First-principles data

- interstitial H near the interface of Al2O3 on In-terminated InAs(001), 2.1 Å into the InAs from interface 2, the lower cation-terminated (001) face of InAs against Al2O3, bonded to 1 As at charge +1, bonded to 1 In at charge -1: TASK (remark: one site in one model; shallow levels aren't counted; includes a wider rearrangement of the stack) thermodynamically stable charge state for all Fermi levels in the InAs gap 1 e